Hf4 Nb1 S8 Te2 [#156] was studied in r2SCAN+rVV10, where its electronic density of states near the Fermi level (within about 0.4 eV) equals 0.283 states/eV per atom.
Ag3 F8 Te1 [#21] was studied in DFT-PBEsol, where its electronic density of states near the Fermi level (within about 0.4 eV) equals 0.456 states/eV per atom.
Within r2SCAN-L, Co1 Pd3 [#59] (parallel spin alignment) is found to have an electronic density of states near the Fermi level (within about 0.4 eV) of 1.105 states/eV per atom, a spin polarisation near the Fermi level of -58.58 % and a maximum atom-resolved spin moment of 2.132 μB. In the lab, Co1 Pd3 (phase not stated) shows an ordered moment of 1.92 μB (for Co, neutron diffraction).
Ge4 Hf3 Rh4 Ti1 [#6] was studied in r2SCAN+SOC, where its electronic density of states near the Fermi level (within about 0.4 eV) equals 0.615 states/eV per atom.
Within rev-vdW-DF2, Mo1 Nb1 Te4 [#164] (-1% (0001) biaxial strain) is found to have an electronic density of states near the Fermi level (within about 0.4 eV) of 0.502 states/eV per atom, an E_strained − E_unstrained of 2.470 meV/atom and an average in-plane stress (tensile positive) of -1.316 GPa.
Within DFT-r2SCAN, Fe2 Ge2 Yb1 [#139] ((001)-layered antiferromagnetic order) (remark: doubtful) is found to have an electronic density of states near the Fermi level (within about 0.4 eV) of 2.398 states/eV per atom.
Within DFT-PBEsol, In5 Ru6 Sn1 [#65] (+1% (001) biaxial strain) is found to have an electronic density of states near the Fermi level (within about 0.4 eV) of 0.978 states/eV per atom, an E_strained − E_unstrained of 2.436 meV/atom and an average in-plane stress (tensile positive) of 2.497 GPa.
Within OFR2, SnSi2 [Pmna] (+2% uniaxial strain along [010]) is found to have an electronic density of states near the Fermi level (within about 0.4 eV) of 0.139 states/eV per atom.